At the ωB97M-V//ωB97X-D3(BJ) level, the gas-phase dissociation SiF3(dmp) → SiF2(dmp) + F (dmp: 3-dimethylaminopropyl) (remark: not checked against measurements) shows a bond strength (BDE, 0 K) of 6.91 eV.
At the PBE0-D3(BJ)//ωB97X-D3(BJ) level, the gas-phase dissociation BiOCl → BiO + Cl (remark: not checked against measurements) shows a bond strength (BDE, 0 K) of 2.92 eV.
At the B2GP-PLYP-D3(BJ)//ωB97X-D3(BJ) level, the gas-phase dissociation PhPO3H2 → C6H6O3P (SMILES [O]P(=O)(O)c1ccccc1) + H (parent molecule: phenylphosphonic acid) (remark: not checked against measurements) shows a bond strength (BDE, 0 K) of 4.79 eV.
According to PBE0-D3(BJ)//ωB97X-D3(BJ), the dissociation of gaseous Ni(PF₃) into Ni and PF₃ (remark: not checked against measurements; the double hybrid and the other functionals disagree) has a bond strength (BDE, 0 K) of 1.09 eV.
At the PBE0-D3(BJ)//ωB97X-D3(BJ) level, the gas-phase dissociation SiH2(NHMe2) → SiH(NHMe2) + H (remark: not checked against measurements) shows a bond strength (BDE, 0 K) of 3.18 eV.
At the r²SCAN-D4//ωB97X-D3(BJ) level, the gas-phase dissociation BH(OiPr) → BH + OiPr (remark: not checked against measurements) shows a bond strength (BDE, 0 K) of 5.48 eV.
According to PBE0-D3(BJ)//ωB97X-D3(BJ), the gas-phase dissociation SiMe3(NHMe) → SiMe3 + NHMe (remark: not checked against measurements) has a bond strength (BDE, 0 K) of 4.12 eV.
According to PBE0-D3(BJ)//ωB97X-D3(BJ), the gas-phase dissociation SeEtF → SeEt + F (remark: not checked against measurements) has a bond strength (BDE, 0 K) of 3.40 eV.
At the ωB97M-V//ωB97X-D3(BJ) level, the gas-phase dissociation Ta(CF3)F4 → TaF4 + CF3 (remark: not checked against measurements) shows a bond strength (BDE, 0 K) of 2.77 eV.
According to ωB97M-V//ωB97X-D3(BJ), the gas-phase dissociation MoCl3(PMe3)2 → MoCl2(PMe3)2 + Cl (remark: not checked against measurements; a ground state's spin is unsure) has a bond strength (BDE, 0 K) of 3.60 eV.
According to ωB97M-V//ωB97X-D3(BJ), the gas-phase dissociation Hdmamp → CH3C(CH2)(CH3)OH + NMe2 (parent molecule: 1-dimethylamino-2-methyl-2-propanol) (remark: not checked against measurements) has a bond strength (BDE, 0 K) of 3.37 eV.
At the ωB97M-V//ωB97X-D3(BJ) level, the gas-phase dissociation EtSH → CH2CH2SH + H (parent molecule: ethanethiol) (remark: not checked against measurements) shows a bond strength (BDE, 0 K) of 4.26 eV.